Calculated properties

| compound | symmetry | system | functional | remark | γ_surf [J/m²] |
|---|---|---|---|---|---|
| delta-Ce11O20 | - | (01-3) face | r2SCAN meta-GGA | - | 0.83 |
| Ga2Ag3Ca | P6/mmm | (21-31) face | r2SCAN meta-GGA | - | 0.86 |
| chalcopyrite-type ZnSiP2 | - | (100) face | r²SCAN+rVV10 | - | 1.28 |
| SnLa2O5 | C2/c | (110) face | r²SCAN+rVV10 | perhaps lowered by a distortion | 0.91 |
| In3Cd2Li3 | R3m | (01-15) face | r²SCAN+rVV10 | - | 0.62 |
| Ga3Fe2Mn4 | C2/m | (100) face | r2SCAN meta-GGA | - | 1.66 |
| Zn2MgTe3 | Cc | (010) face | r2SCAN meta-GGA | - | 0.33 |
| BiAg2O3 | Pnn2 | (010) face | r2SCAN meta-GGA | - | 0.76 |
| TiHg3S2F6 | P-3m1 | (01-11) face | r²SCAN+U+rVV10 | - | 0.27 |
| HoCsTe2 | P6_3/mmc | (20-21) face | r²SCAN+rVV10 | - | 0.50 |
| In3ZnMg4 | P4/mmm | (110) face | r²SCAN+rVV10 | - | 0.81 |
| Ca2Pd3Al | R-3m | (20-25) surface | r2SCAN meta-GGA | - | 1.09 |
| V2Ti2AlN3 | P6_3/mmc | (10-13) face | r2SCAN meta-GGA | - | 2.17 |
| Zr3N2 | R-3c | (01-12) face | r²SCAN+rVV10 | - | 2.26 |
| ZnV3 | Pm-3n | (110) face | DFT (PBEsol) | - | 2.61 |
| PrPtIn | P-62m | (11-20) surface | r2SCAN meta-GGA | - | 1.15 |